## orthorhombic Al₅As₃Se₃ (Pmm2, orthorhombic)
PET-MAD-S 1.6 (machine-learned potential) results
G_Hill: 29.41 GPa
modulus of elasticity (Hill average): 73.58 GPa
Voigt-Reuss-Hill Poisson ratio ν_VRH: 0.251
aggregate compressional wave velocity VP: 4.865 km/s
transverse sound velocity vt of the polycrystalline aggregate: 2.805 km/s
elastic Debye temperature θD: 321.0 K

## NbMo3CN3 (P3m1)
SevenNet-l3i5 (machine-learned potential) results
G_Hill: 117.4 GPa
modulus of elasticity (Hill average): 316.1 GPa
c11: 490.7 GPa
c12: 272.9 GPa
c13: 216.6 GPa
c33: 720.4 GPa